Crystal, Space group, Case, Theory, Remark, Result
"Cu native-oxide surrogate, Cu₂O(100) with 5.6 bridging OH per square nanometer", -, "reaction O-H* + MoCl5 → O-MoCl4* + HCl at a full inhibitor layer of butylphosphonic acid (bound by BuPO3H2 + OH* → PC4H10O3* + H2O; 5.6 per nm²), less one molecule per cell,, 1.43 nm² supercell, gas pressure 10 Pa", transition-state theory on HSE06-D3(BJ)//r²SCAN+rVV10, "not checked against measurements; a higher saddle may lie on the way; a surface atom is drawn up, over an unknown barrier; an unconfirmed saddle; its electronic state is in doubt; the adsorbed precursor is ionized, so this holds only at about one per cell; the reference layer relaxed to a lower form; with estimated vibrations", "Arrhenius activation energy of the reaction from the adsorbed state at 400 °C 0.69 eV; log k (base 10, k in s⁻¹) for the surface reaction from the adsorbed state at 400 °C 6.2"
"AlN (wurtzite), Y content 16.7% of cation sites", -, "(0001) thin film under +3% biaxial strain, one quasirandom Al₄₀Y₈N₄₈ supercell", r²SCAN+rVV10, not checked against measurements, "static dielectric constant perpendicular to c at fixed strain 9.74; c-axis static dielectric constant, strain-clamped 12.20"
InGaZnO₄ (IGZO), P2/m, "Ga-site Au (Au(Ga)), ordered cation arrangement, net magnetization 0 μB (q = 0), 1 μB (q = -1)", DD-r²SCAN, such values missed their lab check, "Franck–Condon shift d_FC in charge state 0, from the geometry of charge state -1 1.22 eV; dimensionless Huang–Rhys coupling constant S for the defect relaxing in charge state 0 from its charge -1 geometry 44; effective phonon energy ħΩ in charge state 0, along the 0/-1 configuration coordinate 24 meV; Franck–Condon shift d_FC in charge state -1, from the geometry of charge state 0 1.44 eV; dimensionless Huang–Rhys coupling constant S for the defect relaxing in charge state -1 from its charge 0 geometry 57; effective phonon energy ħΩ in charge state -1, along the 0/-1 configuration coordinate 22 meV"
Al₃Sc (scandium trialuminide), -, "open [11-2] step on the (111) surface, L12 structure, unreconstructed, one layer high, from the vicinal (243) surface with terraces 8.6 Å wide, second lowest-energy edge termination in PBEsol at midway chemical potentials, whose least coordinated atom is Al with 6 neighbours, with 0.33 fewer Sc atoms per period than the crystal and its terraces would have", PBEsol, -, "reduction in step energy per period due to relaxation 69 meV; broken-bond count per step-edge repeat length (terrace contribution subtracted, neighbour cut-off 3.46 Å) 8; translational period parallel to the ledge 9.98 Å; step height h 2.35 Å"
N/Ti-terminated TiN(100) with adsorbed TiNF₃, -, -, r²SCAN+rVV10//rev-vdW-DF2, the same calculation in rev-vdW-DF2 missed its lab check, "formation energy ΔE_f with respect to solid titanium and gaseous HF, NH₃ and H₂ -7.46 eV"
the reaction Ti(N(CH3)2)2Cl2* + Al(CH3)3* → Ti(N(CH3)2)2Cl* + Al(CH3)3Cl* on Al-terminated Al3Ti(110), -, -, r²SCAN+rVV10//rev-vdW-DF2, "the same calculation in rev-vdW-DF2 missed its lab check; may include the slab's own magnetism; only an estimate, as no saddle converged", activation barrier from reactants adsorbed at infinite separation 0.97 eV
non-crystalline In-Zn oxide of metal composition In:Zn = 1:1, -, "36 Zn atoms, melt-quench model no. 2, without defects", r²SCAN with semicore states, such values missed their lab check; a learned potential made the glass, overall mean magnitude of the ⁶⁷Zn NMR quadrupolar coupling C_Q 20.7 MHz; magnitude of the ⁶⁷Zn quadrupole coupling constant C_Q averaged over the 30 atoms with 4 O nearest neighbors 21.3 MHz; magnitude of the ⁶⁷Zn quadrupole coupling constant C_Q averaged over the 6 atoms with 5 O nearest neighbors 17.5 MHz
layer of F adatoms on Si-terminated ZrSi₂(021) (lattice parameters c < a < b), -, cell cross-section 0.92 nm^2, rev-vdW-DF2, "not checked against measurements; the surface itself rearranges; may be far too high, as forms that rebuild the surface were set aside", "E_f per adsorbate at 15.3 nm⁻² (average, referenced to F₂(g)) -4.02 eV; E_f per adsorbate at 17.5 nm⁻² (average, referenced to F₂(g)) -3.96 eV; E_f per adsorbate at 18.6 nm⁻² (average, referenced to F₂(g)) -3.92 eV"
NaAlGe, P4/nmm, at the r2SCAN equilibrium geometry, r2SCAN, -, average carrier speed at the Fermi level 4.53 ×10⁵ m/s
gas-phase dissociative electron attachment e⁻ + InCpMe2 → InMe2 + Cp⁻, -, -, ωB97M-V//ωB97X-D3(BJ), not checked against measurements, 0 K thermochemical limit for the reaction 0.80 eV
the gas-phase dissociation TaF4(NH2) → TaF4 + NH2, -, -, PBE0-D3(BJ)//ωB97X-D3(BJ), not checked against measurements, 0 K bond dissociation energy 4.13 eV
"atomic H adsorbed on hydroxylated rutile SnO2(110), with 4.7 terminal OH and 4.7 bridging OH per nm²", -, 0.78/nm² coverage, RPBE-D3//r²SCAN+rVV10, "not checked against measurements; a self-trapped state could be lower; the gap nearly closes, so it's sensitive to the cell and method; depends on the slab's thickness; a bond of the surface opens", "adsorption energy, defined as E(adsorbate/surface) − E(surface) − E(free adsorbate) -2.75 eV; adsorption energy E_ads, with ½ E(H₂) as the adsorbate reference -0.46 eV"
"amorphous mixed oxide of indium, gallium and zinc in the atomic proportions 3:2:1", -, "O atom (bonded to 2 In, 1 Ga and 1 Zn; 2.54 Å from the defect) at an O vacancy (charge 0; the missing O was bonded to 3 In and 1 Ga; nearest metals In at 1.4 Å, Ga at 2.1 Å, In at 2.3 Å, In at 2.6 Å and Zn at 3.3 Å)", HSE06 on r²SCAN geometries, such values missed their lab check; a learned potential made the glass; it may ionize in a larger cell, nuclear quadrupole coupling constant C_Q of ¹⁷O 4.72 MHz
β-Si₃N₄(0001) terminated with 6.0 NH₂ and 6.0 NH groups per nm², -, "reaction N-H* + Mo(NtBu)2(NMe2)2 → N-Mo(NtBu)2(NMe2)* + HNMe2 (first ligand exchange), periodic surface cell, 1.50 nm²", transition-state theory on ωB97M-V//r²SCAN+rVV10, r2SCAN+rVV10 missed its lab check on barriers, log10 of the rate coefficient in s⁻¹ for crossing the barrier out of the adsorbed state at 100 °C 1.0; log10 of the rate coefficient in s⁻¹ for crossing the barrier out of the adsorbed state at 200 °C 3.4; log10 of the rate coefficient in s⁻¹ for crossing the barrier out of the adsorbed state at 300 °C 4.9; log10 of the rate coefficient in s⁻¹ for crossing the barrier out of the adsorbed state at 400 °C 6.0
gas-phase dissociation MoOCl(OtBu)⁺ → MoOCl + OtBu⁺ (rearranged), -, -, ωB97M-V//ωB97X-D3(BJ), not checked against measurements, ΔE_diss(0 K) 2.08 eV
Cu (copper), Fm-3m, "exchange of a solute Ni atom with a neighboring Cu vacancy, 2.53 Å hop along (0, 0.5, 0.5) in fractional coordinates", RPBE + a wind-force scattering model, the same calculation in r2SCAN missed its lab check, electron-wind coefficient K = Z*_wind ρ for current along the jump (negative for a push along the electron flow) -164 micro-ohm cm
clean (10-10) surface of ruthenium, -, "removal of one surface atom as Ru(g), 0.92 nm^2 surface supercell", rev-vdW-DF2//r²SCAN+rVV10, not checked against measurements; an upper bound; its electronic state is in doubt; r2SCAN+rVV10's magnetism here may be an artefact, "ΔE_removal at the most favorable site found, with any ligands drawn from the surface 8.22 eV"
diamond cubic Si, Fd-3m, "Sn on Si's site next to interstitial C, charge +1, spin 1/2, about Cs symmetry, nucleus: Si with 4 Si at 2.31 to 2.36 Å, 3.39 Å from the atom with the most spin, mean of 2 alike", HSE06, "sensitive to the k-mesh; rough, as it's sensitive to the k-mesh; the isotropic part lacks core polarization", ²⁹Si Fermi contact term -37.2 MHz; anisotropic ²⁹Si hyperfine constant b (A∥ = a + 2b) -5.73 MHz
reaction Rh(CH2CHCCH2)(Cp)* → Rh(Cp)* + CH2CHCCH2* on Rh(211), -, -, RPBE//rev-vdW-DF2, this method puts whole depositions too far uphill, "energy change of the surface reaction, each species adsorbed on its own -0.14 eV"
polar orthorhombic Pca2₁ Hf₀.₅Zr₀.₅O₂ with an O vacancy at the 180° domain wall on (100), -, "with the tetragonal pattern reversed and the polar layers in register, cations ordered in planes that alternate along c, charge +2, defect at (0.25, 0.25, 0.25) of the non-polar parent's cell, 4-fold O site, one defect per 51 Å² of wall", r²SCAN on r²SCAN+rVV10 geometries, "not checked against measurements; uncorrected for its images' field, which can attract the wall", magnitude of ΔE between the domains on either side of the wall 0.062 eV
a-WO₃ surface (4.1 OH nm⁻²) representing the native oxide of tungsten, -, "reaction O-H* + HfCp2Cl2 → O-Hf(C5H5)2Cl* + HCl (HfCp2Cl2 = dichlorobis(cyclopentadienyl)hafnium), 1.46 nm² supercell, gas pressure 10 Pa", transition-state theory on ωB97M-V//r²SCAN+rVV10, r2SCAN+rVV10 missed its lab check on sticking probabilities; a lower path may exist; a structure isn't fully relaxed; one patch of a glass that a learned potential made, "log10 of the net turnover frequency in s⁻¹ at 150 °C, neglecting competing reactions 1.5; log10 of the net turnover frequency in s⁻¹ at 250 °C, neglecting competing reactions 0.7; log10 of the net turnover frequency in s⁻¹ at 350 °C, neglecting competing reactions 0.3; log10 of the net turnover frequency in s⁻¹ at 450 °C, neglecting competing reactions 0.0"
bare NiAl(110) surface, -, "Cl atom (bonded to Al and Ni of the surface) of reacted PCl3 (split into P (on Al and Ni) and 3 × Cl (on Al and Ni)), adsorption density 1.08 nm⁻²", PBEsol ΔSCF on r²SCAN+rVV10 geometries, not checked against measurements; other products may be lower, "chemical shift of the chlorine 2p3/2 binding energy relative to chlorine bonded to phosphorus in PCl₃ vapour, corrected by adding the work function of the adsorbate-free surface -3.03 eV"
"ZnO (wurtzite), Mg content 16.7% of cation sites", -, "(0001) layer biaxially strained by +2%, one quasi-random Zn₄₀Mg₈O₄₈ structure, one polar domain", r2SCAN, the same calculation in r2SCAN+rVV10 missed its lab check, "effective piezoelectric coefficient d33,f of a clamped film along the film normal 10.16 pm/V"
a-In-Ga-O (In:Ga = 1:5) containing an H_i defect, -, "averaged across sites, E_F at the CBM, relative to half the H₂ energy", HISS, "a learned potential made the glass; not checked against measurements; some of its traps are shallow in r2SCAN, and may ionise in a larger cell", defect formation energy E^f[X^q] for q = -1 0.24 eV
Mo self-diffusion along the Σ5 (210)[001] symmetric tilt grain boundary in bcc Mo, -, -, r2SCAN, this method missed its lab check, vacancy formation energy of Mo 0.65 eV
ZrO2, P42/nmc, interstitial Pd, HSE06, a further charge may be stable; a lower state may be missing; this method missed its lab check, maximum stable charge state 4 e; lowest stable defect charge state 0.00 e
gaseous TaCl4(SMe), -, name: tetrachloro(methanethiolato)tantalum, ωB97M-V//ωB97X-D3(BJ), not checked against measurements, vertical ionization energy 9.76 eV; adiabatic IE 8.77 eV; electron affinity (vertical) 2.31 eV; AEA 2.62 eV; anion VDE 2.86 eV
Si–N bond cleavage by aqueous HF₂⁻ in the silicon nitride cluster model SiF₃-NHSiH₃, -, "plus 3 explicit H2O, etchant conc. 1 M, proceeding associatively", LC-ωPBE-D3(BJ)/SMD//B3LYP-D4, "this method missed its lab check; in ωB97M-V/SMD it lies below a neighboring minimum, so is no barrier from that side", Gibbs free energy change from the isolated reactants to the second transition state (hydrogen transfer) at 25 °C -8.8 kJ mol⁻¹
addition reaction MoOF₄ + BH₃ → MoH(BH₂O)F₄ in the gas phase, -, -, CCSD(T)//ωB97X-D3(BJ), "not checked against measurements; a species has a lower, rearranged form", ΔH_rxn at 298 K 30.5 kJ mol⁻¹
the gas-phase addition OsO4 + H2O → OsO3(OH)2, -, -, ωB97X-D3(BJ), -, Hirshfeld charge on Os in the product 0.93 e
pair of neutral Ru and Lu atoms in vacuum, -, "classical trajectories on the repulsive branch of the lowest potential curve found, at the stated c.m. energy", scalar-relativistic MP2, "not checked against measurements; less sure, as one determinant describes the pair poorly; far from CCSD(T), as second order isn't enough", cross section for momentum transfer at an energy of 100 eV 4.53 Å²; cross section for momentum transfer at an energy of 300 eV 3.11 Å²
"B₂H₆-adsorbed hydroxylated bixbyite Y₂O₃ (111) surface, 3.1 bridging OH groups/nm²", -, "not dissociated, surface concentration 0.52E14 cm-2", r²SCAN+rVV10, "at best metastable, as a reacted form is lower in r2SCAN+rVV10", surface preparation energy (distortion to the adsorption geometry) 0.02 eV; energy cost of distorting the adsorbate from its free geometry to its adsorbed geometry 0.02 eV; interaction energy between the distorted adsorbate and distorted surface -0.58 eV; nonlocal dispersion contribution to the adsorption energy -0.20 eV